First-principles data

Formula	Case	Functional	Remark	Forward barrier E_a,fwd, referenced to the adsorbed reactant [eV]
reaction Ru(cymene)(tmm)* → Ru(CH2C(CH)CH2)(cymene)* + H* on Ru(0001) precovered with 10.1 H per nm²	1.59 nm² cell, cymene: p-cymene, tmm: trimethylenemethane	optB88-vdW//rev-vdW-DF2	the same calculation in rev-vdW-DF2 missed its lab check on clean surfaces' barriers; the search may have missed a lower arrangement of the layer	0.22
the reaction SiHI* → SiH* + I* on Ni/Si-terminated NiSi(010) (axes b < a < c)	-	rev-vdW-DF2	this method missed its lab check	0.17